DFT results

Formula; Symmetry; Method; Result
tetragonal Hg3Cl2; I4/mmm; r2SCAN+D3; heat of formation -0.50 eV/atom
MoSbSe2; P3m1; r2SCAN+rVV10; "density 5.36 g/cm^3; formation energy with respect to competing phases 108 meV/atom; cohesive energy (E_coh) 4.01 eV/atom"